DFT (PBEsol) predicts that Zn2Ta3O5N3 (space group Cmc21) has a formation energy of -1.8 eV/atom. r²SCAN+rVV10 gives NaInTe2 (space group I-42d) (spin polarization neglected) a formation energy of -0.7 eV/atom. DFT (r2SCAN) predicts that Ni6Ru2Al7Si2 (space group P-3m1) has a formation energy of -0.6 eV/atom. DFT (r2SCAN) gives Na28Li4Cu (space group P4mm) (spin polarization neglected) a formation energy of 0.0 eV/atom. hybrid DFT (HSE06) predicts that ZnBeGeSiN4 (space group Pmc21) has a formation energy of -0.7 eV/atom. DFT (r2SCAN) gives ZnSiN2 (space group P-4m2) a formation energy of -0.9 eV/atom. r²SCAN+rVV10 predicts that PbTiO4 (space group C2/c) has a formation energy of -2.1 eV/atom. r²SCAN+U predicts that Bi2Fe4O9 (space group Pbam) has a formation energy of -1.6 eV/atom. DFT (r2SCAN) predicts that MnFe3BAs2 (space group P42/m) has a formation energy of -0.2 eV/atom. r²SCAN+rVV10 gives NaBa2La4Zn14Al6 (space group I4/mmm) a formation energy of -0.4 eV/atom. HSEsol predicts that YCu2ScTe4 (space group P2/m) (no spin) has a formation energy of -1.0 eV/atom. DFT (r2SCAN) gives MnFeNi4Rh2 (space group P4mm) a formation energy of -0.1 eV/atom. DFT (r2SCAN) predicts that FeNi5Ga2 (space group P4/mmm) has a formation energy of -0.3 eV/atom. r²SCAN+rVV10 gives Cs2Hg2I4Br2·H2O (space group Pc) a formation energy of -1.0 eV/atom. DFT (r2SCAN) predicts that Ta2NbN3 (space group P-6) has a formation energy of -1.4 eV/atom. r²SCAN+rVV10 predicts that Ba6Al2Se9 (space group I4/m) has a formation energy of -2.0 eV/atom. DFT (r2SCAN) predicts that Sc8Ti7N14 (space group P-1) has a formation energy of -2.0 eV/atom. r²SCAN+rVV10 gives Na2ZrGe2O7 (space group P-1) a formation energy of -2.4 eV/atom. DFT (r2SCAN) gives CaInGaO4 (space group Pnma) a formation energy of -2.3 eV/atom. DFT (r2SCAN) predicts that ScCoPt5Sn (space group P4/mmm) has a formation energy of -0.7 eV/atom. PBE0 gives AlCrTa2O8 (space group Cmm2) a formation energy of -2.9 eV/atom. DFT (r2SCAN) gives LaNi2Al3 (space group P6/mmm) a formation energy of -0.6 eV/atom. DFT (r2SCAN) gives ZrInAl2 (space group I4/mmm) a formation energy of -0.4 eV/atom. DFT (r2SCAN) predicts that CsCu6 (space group P-3m1) (spin polarization neglected) has a formation energy of 0.1 eV/atom.